- MgAl2Se4 in R-3m: r2SCAN+rVV10 computed least direct gap 1.75 eV
- rhombohedral CsGeCl3 in R3m: r2SCAN formation energy -1.5 eV per atom
- LiYSbAs in P4/nmm: phonons alone in r2SCAN, at 300 K mean free path of electrons at 300 K in r2SCAN 29.9 nm
- ScAlTa2O8 in Cm: r2SCAN volume 13 Å³ per atom
- B3 calcium telluride, without spin polarization: r2SCAN+rVV10 density 3.18 g/cm³, cohesive energy 3.95 eV/atom [lab value: CaTe (B1, Fm-3m): density 4.33 g/cm³; CaTe (Fm-3m): cohesive energy 3.43 eV per atom (heats of formation)]
- LiPdF2 in P63/mmc: r2SCAN volume 11 Å³ per atom
- BWO in Fmm2: a calculation of effective masses (r2SCAN on HSE06's structure, without spin-orbit coupling) mean hole mass in r2SCAN 2.50 mₑ, density-of-states mass of the electrons 4.17 mₑ, electron mass in the lightest direction 0.70 mₑ, electrons' distance to the next band at their edge 0.87 eV, density-of-states mass of the holes 6.72 mₑ, hole mass in the lightest direction 1.53 mₑ
- SnSeS in P21/m: r2SCAN+rVV10 formation energy -0.5 eV per atom